First-principles data

Formula & Space group & System & Method & Remark & Result \\
\hline
SiTe (silicon monotelluride) & C2 & atomically thin sheet, 1L & r2SCAN+D3(BJ) & - & electron affinity 3.63 eV \\
Au5Ba2Ga & I4mm & - & r2SCAN+SOC & - & density of states within about 0.2 eV of the Fermi level 0.386 states/eV per atom \\
K2MnReF12 & R-3m & - & r2SCAN meta-GGA & - & net magnetic moment 0.25 μB per atom \\
NbNiSi & Imma & neutral Nb vacancy, 36-atom cell & HSE06 hybrid DFT & - & density of states within about 0.4 eV of the Fermi level 0.456 states/eV per atom \\
Cd2Hg5Te7 & I-4m2 & neutral vacancy on the Cd sublattice (VCd), 28-atom supercell, elemental reference states & HSE06 hybrid DFT & doubtful: it includes the strain energy of another functional's geometry & formation energy 3.29 eV \\
HgSSeTe2Zn3 & Fmm2 & - & PET-OMat-S (machine-learned potential) & - & volume 27.2 Å³ per atom \\
Al4Cu & I4/mmm & - & PET-MAD-S 1.6 (machine-learned potential) & - & volume 14.8 Å³ per atom \\
Al2GeO6Si & P31m & - & DFT (PBEsol) & - & hole mass (harmonic mean over directions) 0.752 m_e; shear modulus (Hill average) 79.13 GPa; Young's modulus (Hill average) 200.6 GPa; highest zone-centre vibration of the computed cell 862.6 cm⁻¹; energy of mixing from AlGeO3 and AlSiO3 in the P-31m structure -11.49 meV/atom; Poisson's ratio (Hill average) 0.267 \\
Ag5Pd4Sn3 & P3m1 & Bi dopant on a Sn site (BiSn) (next to 6 Ag and 6 Sn), substitution level 1/12 & BEEF-vdW & - & density of states within about 0.4 eV of the Fermi level 0.348 states/eV per atom \\
(100)-oriented BiPd3 surface & Pmma & 11.7 Å thick film & DFT (PBEsol) & - & work function 4.64 eV \\
(100)-oriented GaInSrZn2 surface & I4mm & 6.6 Å thick film & BEEF-vdW & doubtful & density of states within about 0.2 eV of the Fermi level 0.519 states/eV per atom \\
(110)-oriented CuPt4 surface & I4/m & 8.6 Å thick film & MEAM (force field) & - & surface energy 2.44 J/m² \\
Mo5Se8Te2 & Cm & atomically thin sheet, 1L & HSE06 hybrid DFT & - & ionization potential 5.54 eV \\
(110)-oriented Nb8Rh surface & I4/mmm & 13.7 Å thick film & DFT-LDA & - & density of states within about 0.2 eV of the Fermi level 0.943 states/eV per atom \\
Ba2O5Sc2 & C2/c & H dopant on an O site (HO) (site 2 of 4), substitution level 1/20 & HSE06 hybrid DFT & - & lattice constant a 8.923 Å; lattice constant b 8.663 Å; lattice constant c 8.178 Å; mean distance from the doped site to its 2 nearest neighbours 2.159 Å; change in volume per atom -0.744 % \\
(010)-oriented Mg2N3Ta surface & C2/m & 13.9 Å thick film & r2SCAN+rVV10 & doubtful: it includes the strain energy of another functional's geometry & surface energy 3.58 J/m² \\
AsIn2P & Cm & neutral vacancy on the In sublattice (VIn) (site 2 of 8), simulation box of 32 atoms & HSE06 hybrid DFT & - & computed widest gap near the Fermi level 0.698 eV; computed gap between filled and empty levels 0.000 eV \\
AuSiY & P-6m2 & - & DFT (PBEsol) & doubtful: it relaxed to a cell whose proportions differ from the given one's by over 8% & elastic Debye temperature 284.3 K \\
TiSn3S6Te2 & P3m1 & neutral Te interstitial, 36-atom cell & rVV10 & doubtful: the cells may differ in a second way, such as a distortion that only some of them made, so their differences needn't come from the stated change & density of states within about 0.4 eV of the Fermi level 0.421 states/eV per atom \\
NiP2Y & I-4m2 & - & MACE-MPA-0 (machine-learned potential) & - & formation energy -1.04 eV per atom \\
(100)-oriented AgAl2Ti surface & I-4m2 & 7.8 Å thick film & r2SCAN+SOC & - & density of states within about 0.2 eV of the Fermi level 0.917 states/eV per atom \\
AlBr8Cu2Ga & C2 & - & r2SCAN meta-GGA & - & mean electron effective mass 0.53 electron masses \\
Nb3Mo5CN7 & Pm & neutral Mo vacancy (site 1 of 5), 32-atom cell & HISS & - & density of states within about 0.4 eV of the Fermi level 0.260 states/eV per atom \\
Ca2La3Sn3 & P63/mcm & neutral H interstitial, 32-atom cell & optPBE-vdW & - & density of states within about 0.4 eV of the Fermi level 0.490 states/eV per atom \\
HfS2Se2V & - & neutral vacancy on the Se sublattice (v_Se) in a sheet, simulation box of 36 atoms & DFT (PBEsol) & - & height between the outermost atoms 3.391 Å; mean outward shift of the defect site's first shell of neighbours 0.424 Å; largest shift of a host atom 0.445 Å \\
Al5Co4Fe & P4/mmm & - & OFR2 & - & density of states within about 0.2 eV of the Fermi level 0.422 states/eV per atom; spin polarisation near the Fermi level -30.54 %; largest spin moment on one atom 0.340 μB \\
PdYZn & P31m & In dopant on a Zn site (InZn), substitution level 1/9 & r2SCAN meta-GGA & - & lattice constant a 7.323 Å; lattice constant c 3.832 Å; mean distance from the doped site to its 4 nearest neighbours 2.803 Å; change in volume per atom 1.289 % \\
Cd2SSe5Zn4 & Cm & Hg dopant on a Zn site (HgZn) (site 4 of 4), substitution level 1/12 & PET-MAD-S 1.6 (machine-learned potential) & - & substitution energy 1.36 eV \\
(001)-oriented Ga2Mg3Rh surface & Immm & 7.7 Å thick film & HSE06 hybrid DFT & - & computed band gap 0.00 eV \\
(110)-oriented Cu2HfIn surface & Fm-3m & 8.9 Å thick film & r2SCAN meta-GGA & - & density of states within about 0.2 eV of the Fermi level 0.424 states/eV per atom \\
Al4HfTa & F-43m & - & r2SCAN meta-GGA & - & density of states within about 0.4 eV of the Fermi level 0.437 states/eV per atom \\
MoP & I41md & (110) surface, 6.8 Å film & DFT (PBEsol) & - & density of states within about 0.2 eV of the Fermi level 0.811 states/eV per atom \\